First-principles data

PET-OMAD-S (machine-learned potential) predicts that RuIr (P4/mmm) has an average volume per atom of 13.7 Å^3/atom.
DFT-PBEsol gives MgHg₃S₃O (P3m1, #156) an ω_max(Γ) of the simulation cell of 556.0 cm-1 and a formation energy referenced to the P3m1 phases of MgHg₃O₄ and MgHg₃S₄ of 12.84 meV atom⁻¹.
PBE+D3(BJ) gives Mo substituting for W in NbWSe2Te2 (P3m1) (1 in 4) a unit-cell edge length a of 3.455 Å, a cell length c of 13.10 Å, a mean distance between the dopant and its 6 nearest neighbours of 2.641 Å and a ΔV_atom/V_atom of -0.086 %.
DFT-PBEsol gives the (010) surface plane of TiNbSi₄ (Amm2, #38) (7.1-Å-thick slab) (remark: doubtful: it includes the strain energy of another functional's geometry) a surface energy γ of 2.14 J/m^2.
DFT (LDA) predicts that the (112̄0) surface plane of SnCdTe₂ (R3̄m, #166) (4.3-Å-thick slab) has an ionisation energy of 5.05 eV.
DFT (LDA) predicts that the point defect Oᵢ[0] in La₂Cl₃I₃ (Amm2, #38) (supercell size: 24 atoms) has a calculated maximum bandgap in the neighbourhood of the Fermi energy of 1.604 eV and a calculated HOMO-LUMO gap of 1.604 eV.
DFT-PBEsol gives the (001) surface plane of W₂MoSi₆ (C222, #21) (6.6-Å-thick slab) a surface energy γ of 2.34 J/m^2.
PBE+D3(BJ) gives the point defect I_Se (site 4 of 8) in NbW₂MoSe₈ (P3m1, #156) (1 in every 24 substituted) a unit-cell edge length a of 3.320 Å, a cell length c of 25.50 Å, a mean distance between the dopant and its 3 nearest neighbours of 2.781 Å and a ΔV_atom/V_atom of 0.717 %.
DFT (r2SCAN) predicts that the point defect Li_Na in NaMgBO₃ (C2/c, #15) (1 in every 6 substituted) has a substitution energy of 0.06 eV.
DFT (r2SCAN) predicts that the (112̄0) surface plane of WMoN₂ (P3m1, #156) (4.2-Å-thick slab) has an electronic DOS in a window of about ±0.2 eV centered on the Fermi energy of 0.418 states/eV per atom.
rev-vdW-DF2 predicts that the (001) surface plane of Sc₄InN₅ (I4/m, #87) (4.5-Å-thick slab) has an ionisation energy of 4.12 eV.
DFT-PBE gives the point defect B_Al[0] (site 1 of 3) in AlBP₂ (P3m1, #156) (supercell size: 48 atoms) a calculated maximum bandgap in the neighbourhood of the Fermi energy of 0.587 eV and a calculated HOMO-LUMO gap of 0.587 eV.
DFT (r2SCAN) predicts that the (110) surface plane of zinc-blende SnGe (4.3 Å slab, dangling bonds saturated with H) has a calculated minimum vertical band gap of 2.171 eV.
DFT-PBEsol gives a (010) film of HfVO4 (about 13 Å thick ({110} on the underlying tetragonal axes), with S for the outermost O) an E_vac − EF of 5.43 eV.
HSE03 gives a 2D form of SnZnSe₂ (R3m, #160) (layer number N = 1) (remark: doubtful) an ionisation energy of 6.70 eV.
DFT-PBEsol predicts that the (112̄0) surface plane of CoPdNi (P3m1, #156) (6.5-Å-thick slab) has an electronic DOS in a window of about ±0.2 eV centered on the Fermi energy of 1.182 states/eV per atom, a spin polarization near EF of -66.73 % and a max. atomic spin moment ms of 1.991 Bohr magnetons.
DFT-PBE predicts that LuScOs4 (P63mc) has an E_form of -0.35 eV per atom.
rev-vdW-DF2 gives a sheet of Sn2SSe3 (P21/m) (2 layers) (remark: doubtful) a CBM effective mass of 0.33 m_0.
SCAN predicts that the (100) surface plane of In₂SeS (Pmn2₁, #31) (4.1-Å-thick slab) (remark: doubtful: it includes the strain energy of another functional's geometry) has a surface energy γ of 0.28 J/m^2.
r2SCAN0 predicts that the point defect In_Si (site 1 of 2) in Ge₃Si₃N₈ (C2, #5) (1 in every 6 substituted) has a calculated maximum bandgap in the neighbourhood of the Fermi energy of 3.705 eV, a calculated HOMO-LUMO gap of 0.000 eV, a total magnetization of the cell of 1 Bohr magnetons and a max. atomic spin moment ms of 0.137 Bohr magnetons.
rev-vdW-DF2 gives the point defect P_Se (site 4 of 4) in Hf₂ZrSe₄Te₂ (P3m1, #156) (1 in every 16 substituted) a substitution energy of 1.61 eV.
vdW-DF-C09 gives the point defect N_O (6-fold site) in A-type Y₂O₃ (N doping level: 5.56%) a total magnetization of the cell of 1 Bohr magnetons and a max. atomic spin moment ms of 0.775 Bohr magnetons.
PBE+D3(BJ) predicts that the (11-20) surface of SnSiGe2 (R3m) (8.2 Å film, hydrogen-capped) (remark: doubtful: it includes the strain energy of another functional's geometry) has an E_surf with the bulk solid and H₂ molecules as reference states of 0.364 J/m^2.
DFT-PBE gives AgNiSn₂ (P3̄m1, #164) a unit-cell edge length a of 4.149 Å, a cell length c of 5.486 Å, a crystal density of 8.200 g/cm³, an average nearest-neighbor distance ⟨dNN⟩ of 2.666 Å and a smallest interatomic separation of 2.641 Å.